DFT (r2SCAN) predicts that Sc2CrCo3 [P63/mmc] has a J_s of 0.46 T and a Fermi-level spin polarization of 4 %.